IrW₃ (P6₃/mmc, hexagonal) was studied in r²SCAN, where its enthalpy of formation equals 0.17 eV per atom.

Within r²SCAN, MnB₂O₄ (I-4, tetragonal) is found to have an enthalpy of formation of -2.39 eV per atom.

ilmenite-type MnGeO₃ was studied in r²SCAN+rVV10, where its enthalpy of formation equals -1.96 eV per atom.

Within r²SCAN+D4, Hf₃Te₂ (I4/mmm, tetragonal) is found to have an enthalpy of formation of -0.70 eV per atom.

Within r²SCAN, Ti7Al (P-6m2) is found to have an enthalpy of formation of -0.11 eV per atom.

Mn₄Rb₃F₁₂ (P4/mmm, tetragonal) was studied in r²SCAN, where its enthalpy of formation equals -2.97 eV per atom.

Within r²SCAN+rVV10, Sr(OH)F·H2O (Pmc21) is found to have an enthalpy of formation of -2.08 eV per atom.

SnRh₂Eu (Cmcm, orthorhombic) was studied in PBE, where its enthalpy of formation equals -0.49 eV per atom.